{"compound": "reaction SiH₂I₂* → SiHI₂* + H* on Si-terminated tetragonal WSi₂(112) precovered with 4.0 N(CH₃)₂ per nm²", "system": "surface cell area 1.24 nm²", "method": "rev-vdW-DF2", "remark": "not checked against measurements", "reaction energy relative to isolated adsorbed species, without coadsorbate interactions [eV]": -0.40}
{"compound": "CH₃CH(CH₃)NC(CH₂)NC(CH₂)CH₃* → CH₃C(CH₂)NC(CH₂)NC(CH₃)CH₃* + H* on η2-CuAl(001) (Al/Cu-terminated, axis convention b < c < a)", "method": "optB88-vdW//rev-vdW-DF2", "remark": "not checked against measurements", "reaction energy relative to isolated adsorbed species, without coadsorbate interactions [eV]": 0.51}
{"compound": "surface reaction Me-amd* + O* → CH₃NC(CH₃)NCH₂* + OH* on Co(0001)", "system": "Me-amd: N,N'-dimethylacetamidinate", "method": "RPBE//rev-vdW-DF2", "remark": "not checked against measurements", "reaction energy relative to isolated adsorbed species, without coadsorbate interactions [eV]": 0.32}
{"compound": "amorphous Si2N2O with 1.7 NH2, 3.4 OH and 3.4 NH per nm²", "system": "etch step (*NH)2(*O)SiF + HF(g) + NH3(g) → (*NH)2SiF2 + *OH + NH3(g) (HF breaking the Si-O back bond, with NH3 as the proton's relay), at the Si that starts bonded to F at 1.59, O at 1.64, N at 1.69 and N at 1.71 Å, whose 1.64 Å bond breaks, 1.18 nm² cell", "method": "RPBE//r²SCAN+rVV10", "remark": "not checked against measurements; its edge-sharing tetrahedra may be unusually reactive; one patch of a glass that a learned potential made; one site of one small amorphous model; the surface is metastable, as it has a lower form", "reaction energy from separated reactants to separated products [eV]": -0.53, "reaction energy from separated reactants to adsorbed products [eV]": -0.26, "desorption energy of the gas-phase product [eV]": -0.27}
{"compound": "CCHCHCHCO* dissociation into CHCHCHC* and CO* on Pt(111)", "method": "optB88-vdW//rev-vdW-DF2", "remark": "not checked against measurements", "reaction energy relative to isolated adsorbed species, without coadsorbate interactions [eV]": -0.52}
{"compound": "rutile GeO₂(110) fluorinated to 5.6 terminal F and 5.6 bridging F per nm²", "system": "etch step *GeF + HF(g) → *GeF-F + H (on 1 O) (HF splitting its H-F bond), 1.07 nm² surface cell", "method": "r²SCAN+rVV10", "remark": "not checked against measurements; other bonds change too; sensitive to the slab's thickness", "energy of the product state with respect to the non-interacting reactants [eV]": 1.19}
{"compound": "SiHCl₃* dissociation to SiCl₃* + H* on the (100) face of Ni-terminated δ-Ni₂Si, axes chosen so that b < a < c, carrying 13.4 Si per nm²", "system": "surface cell area 1.05 nm²", "method": "r²SCAN+rVV10//rev-vdW-DF2", "remark": "not checked against measurements; the surface itself rearranges", "reaction energy relative to isolated adsorbed species, without coadsorbate interactions [eV]": -1.80}
{"compound": "rutile TiO₂ (110) with no adsorbates", "system": "reaction Si2Cl6 → SiCl3* + SiCl3* (dissociative adsorption; SiCl3 = trichlorosilyl), 1.15 nm² surface cell", "method": "HSE06-D3(BJ)//r²SCAN+rVV10", "remark": "not checked against measurements; sensitive to the slab's thickness", "overall reaction energy, from the separated reactants to the product [eV]": -2.22}
{"compound": "the reaction TaH2(NH3)Cp2* → TaH2(NH2)Cp2* + H* on N-terminated ε-TaN(10-11)", "method": "optB88-vdW//rev-vdW-DF2", "remark": "this method puts whole depositions too far uphill; an adsorbate's ring lies on the surface, and has nearly left its metal", "reaction energy relative to isolated adsorbed species, without coadsorbate interactions [eV]": -1.45}
{"compound": "the reaction Si2H6* → 2 SiH3* on Si-terminated Mo3Si(110) precovered with 8.9 Cl per nm²", "system": "1.35 nm² cell", "method": "RPBE//rev-vdW-DF2", "remark": "not checked against measurements; an adsorbed state may be short-lived; the layer rearranges into a higher form than its reference, and a lower one may exist", "reaction energy relative to isolated adsorbed species, without coadsorbate interactions [eV]": 2.92}
{"compound": "reaction MoH2(cyclo[CCHCHCHCH])(Cp)* → MoH2(Cp)* + cyclo[CCHCHCHCH]* on Mo/Si-terminated tetragonal MoSi2(110)", "method": "r²SCAN+rVV10//rev-vdW-DF2", "remark": "this method puts whole depositions too far uphill; an adsorbate's ring lies on the surface, and has nearly left its metal", "reaction energy relative to isolated adsorbed species, without coadsorbate interactions [eV]": 0.37}
{"compound": "hydrogen-terminated Ge(001)-2×1 surface", "system": "reaction H* + H* → H2(g) (recombinative desorption) at facing atoms of two dimer rows (Ge-H and Ge-H), 2.56 nm² surface cell", "method": "HSE06-D3(BJ)//r²SCAN+rVV10", "remark": "not checked against measurements", "net reaction energy to the desorbed, separated products [eV]": 1.74, "pre-desorption reaction energy (to adsorbed products) [eV]": 1.66, "product desorption energy [eV]": 0.08}
{"compound": "reaction Ru(Me-amd)2(CO)2* → Ru(CH3NC(CH3)NCH2)(Me-amd)(CO)2* + H* on Ru/Si-terminated CsCl-type RuSi(110)", "system": "Me-amd: N,N'-dimethylacetamidinate", "method": "optB88-vdW//rev-vdW-DF2", "remark": "this method puts whole depositions too far uphill", "reaction energy relative to isolated adsorbed species, without coadsorbate interactions [eV]": -1.35}
{"compound": "the reaction Al(N(CH3)2)3I* → Al(N(CH3)2)3* + I* on Al/Cu-terminated θ-CuAl2(101)", "method": "r²SCAN+rVV10//rev-vdW-DF2", "remark": "this method puts whole depositions too far uphill", "reaction energy relative to isolated adsorbed species, without coadsorbate interactions [eV]": -0.49}
{"compound": "a-Si₃N₄ with 4.3 NH₂/nm² and 4.3 NH/nm²", "system": "etch step (*N)SiF3 + HF(g) + HF(g) → *NH + HF(g) + SiF4(g) (HF breaking the last Si-N back bond, with a second HF as the proton's relay; once the site has reacted with 2 HF; the site also has a dative bond to *NH2), reacting Si initially bonded to three F (1.61, 1.61, 1.63 Å) and two N (1.73, 2.15 Å), breaking the 1.73 Å bond, cell area 1.16 nm²", "method": "HSE06-D3(BJ)//r²SCAN+rVV10 with a ωB97M-V cluster correction", "remark": "not checked against measurements; its edge-sharing tetrahedra may be unusually reactive; one patch of a glass that a learned potential made; one site of one small amorphous model; the by-product is still bonded; the surface is metastable, as it has a lower form", "reaction energy from separated reactants to adsorbed products [eV]": -1.42, "total desorption energy of the two gaseous products [eV]": 1.03}
{"compound": "clean GaAs(111)B-2×2", "system": "reaction H2S(g) → SH* + H* (dissociative adsorption) at two atoms of one trimer (bare As and bare As), 1.66 nm² cell", "method": "rev-vdW-DF2//r²SCAN+rVV10", "remark": "not checked against measurements; other bonds change too", "overall reaction energy, from the separated reactants to the product [eV]": 1.19}
{"compound": "N₂H₄* dissociation to NH₂NH* + H* on I/Mo(321) with 6.3 I atoms/nm²", "system": "surface cell area 1.11 nm²", "method": "r²SCAN+rVV10//rev-vdW-DF2", "remark": "not checked against measurements", "reaction energy relative to isolated adsorbed species, without coadsorbate interactions [eV]": -0.91}
{"compound": "surface reaction HCOOH_ads → COOH_ads + H_ads on Ru(0001) with 4.9 × 10¹⁴ cm⁻² of preadsorbed C₂H₅", "system": "surface cell area 1.02 nm²", "method": "RPBE//rev-vdW-DF2", "remark": "not checked against measurements; the layer has a lower arrangement that the search missed; the search may have missed a lower arrangement of the layer", "reaction energy relative to isolated adsorbed species, without coadsorbate interactions [eV]": -0.51}
{"compound": "surface reaction CH₃CH₂I_ads → CH₂CH₂I_ads + H_ads on Ir(111) with 7.8 × 10¹⁴ cm⁻² of preadsorbed CO", "system": "surface cell area 1.03 nm²", "method": "RPBE//rev-vdW-DF2", "remark": "not checked against measurements; the layer rearranges into a higher form than its reference, and a lower one may exist", "reaction energy relative to isolated adsorbed species, without coadsorbate interactions [eV]": 1.42}
{"compound": "ZrO₂(1̄11) (monoclinic, fluorinated surface, 18.0 F/nm²)", "system": "ligand transfer F* + NbCl5 → Cl* + NbFCl4, which hands Cl to a top Zr atom (originally bonded to 5 F and 3 O), 1.33 nm² surface cell", "method": "r²SCAN+rVV10", "remark": "not checked against measurements; other bonds change too; the product has a lower form; the starting site has a lower form; the surface is metastable, as it has a lower form", "reaction energy from the separated reactants to the separated products [eV]": 0.96, "E_des of the gaseous product [eV]": 1.28}
{"compound": "reaction Si(CH3)(N(C(CH3)(NCH3))(CH3))* → SiN(C(CH3)(NCH3))(CH3)* + CH3* on Ni(111)", "method": "optB88-vdW//rev-vdW-DF2", "remark": "not checked against measurements", "reaction energy relative to isolated adsorbed species, without coadsorbate interactions [eV]": 0.48}
{"compound": "elementary step NH₂* → NH* + H* on the Si-terminated (210) surface of HfSi (cell with b < c < a)", "method": "r²SCAN+rVV10//rev-vdW-DF2", "remark": "not checked against measurements", "reaction energy relative to isolated adsorbed species, without coadsorbate interactions [eV]": -0.54}
{"compound": "AlH₂(CH₃O)* splitting into AlH₂* and CH₃O* on the (110) facet of D0₂₃-ZrAl₃, Al-terminated", "method": "r²SCAN+rVV10//rev-vdW-DF2", "remark": "this method puts whole depositions too far uphill", "reaction energy relative to isolated adsorbed species, without coadsorbate interactions [eV]": 0.26}
{"compound": "α-SiO₂ (cristobalite) (101) functionalized with 4.9 NH₂ groups per nm²", "system": "etch step (*O)3SiF + HF(g) + H2O(g) → (*O)2SiF2 + *OH + H2O(g) (HF breaking the Si-O back bond, with H2O as the proton's relay), 1.63 nm² surface cell", "method": "r²SCAN+rVV10", "remark": "not checked against measurements; the surface is metastable, as it has a lower form", "reaction energy from separated reactants to separated products [eV]": 0.00, "reaction energy from separated reactants to separated products at the most favorable site found [eV]": -0.51, "reaction energy from separated reactants to adsorbed products [eV]": -0.49}
{"compound": "*CH₃CHCHC → *CH₃CCHC + *H over Rh(100)", "method": "r²SCAN+rVV10//rev-vdW-DF2", "remark": "not checked against measurements", "reaction energy relative to isolated adsorbed species, without coadsorbate interactions [eV]": 0.03}
{"compound": "2×1 reconstruction of the clean Ge(001) surface", "system": "reaction SiH2Cl2(g) → SiHCl2* + H* (dissociative adsorption; SiHCl2 goes to the B atom and H to the Ge atom) at the two atoms of one dimer (bare Ge and bare B), 2.56 nm² surface cell", "method": "rev-vdW-DF2//r²SCAN+rVV10", "remark": "not checked against measurements; one fragment hasn't reached its own site; other bonds change too", "overall reaction energy, from the separated reactants to the product [eV]": -1.44}
{"compound": "Si(100)-(2×1), with one H on each dimer atom", "system": "etch step F2(g) → F (on the site's neighbour Si) + F (on the site's own Si), with the surface's Si-Si parted (the first reaction of F2 near the Si-Si dimer bond of (*Si)2(*SiH)SiH; doped with As; As in place of a subsurface Si, two bonds from the site), 1.18 nm² cell", "method": "HSE06-D3(BJ)//r²SCAN+rVV10", "remark": "not checked against measurements; a state is metallic, and so sensitive to the k-mesh; for very heavy doping, and the dopant's effect is uncertain by about 0.1 eV; its electronic state is in doubt", "energy of the product state with respect to the non-interacting reactants [eV]": -6.55}
{"compound": "dissociation of adsorbed CH₃C(CH₃)NCHCH₂ into CH₃C(CH₃)NCHCH* and H* on Al-terminated Ni₂Al₃(101̄1)", "method": "r²SCAN+rVV10//rev-vdW-DF2", "remark": "not checked against measurements", "reaction energy relative to isolated adsorbed species, without coadsorbate interactions [eV]": 0.34}
{"compound": "dissociation of adsorbed SiBr₃CH₃ into adsorbed SiBr₂CH₃ and adsorbed Br on the Si-terminated (021) surface of ZrSi₂ (c < a < b setting)", "method": "r²SCAN+rVV10//rev-vdW-DF2", "remark": "not checked against measurements", "reaction energy relative to isolated adsorbed species, without coadsorbate interactions [eV]": -1.86}
{"compound": "CH₃CCH₂(ads) → CH₃CCH(ads) + H(ads) on Ti₅Si₃(0001) with mixed Si/Ti termination", "method": "RPBE//rev-vdW-DF2", "remark": "not checked against measurements; the program warned about an electronic state", "reaction energy relative to isolated adsorbed species, without coadsorbate interactions [eV]": -1.85}
{"compound": "reaction AlH(CH₃)₂* → AlH(CH₃)* + CH₃* on Al/Ir-terminated IrAl(110) precovered with 2.9 CH₂CHCH₂ per nm²", "system": "surface cell area 1.02 nm²", "method": "rev-vdW-DF2", "remark": "this method puts whole depositions too far uphill; a bond is so stretched that an adsorbate may be little more than its pieces", "reaction energy relative to isolated adsorbed species, without coadsorbate interactions [eV]": -0.15}
{"compound": "otherwise uncovered (101̄0) surface of AlN", "system": "reaction Ga(CH3)2* → GaCH3* + CH3* (decomposition of an adsorbed fragment; the group's CH3 moves to a surface Al atom that is three or more bonds from its site, and its Ga atom bonds to a surface N atom that is two bonds from its site) at two bonded surface atoms (Al-H and N-Ga(CH3)2), 1.23 nm² surface cell", "method": "ωB97M-V//r²SCAN+rVV10", "remark": "not checked against measurements", "reaction energy ΔE [eV]": -0.01, "E_rxn to the product, at the best site located [eV]": -0.21}